First-principles data

formula; symmetry; theory; result
Mn1 Pd3 Si4 Y2; #115; r²SCAN; "main component Vzz of the EFG tensor at Y -0.27 ×10²¹ V/m²; EFG asymmetry (Y) 0.14; main component Vzz of the EFG tensor at Mn 1.10 ×10²¹ V/m²; EFG asymmetry (Mn) 0.89; size of the Mn NMR quadrupolar coupling CQ 8.74 MHz; highest-frequency Mn NQR line 2.36 MHz"
La3RhSn3; C2/m; r²SCAN; "main component Vzz of the EFG tensor at Rh 6.71 ×10²¹ V/m²; EFG asymmetry (Rh) 0.05"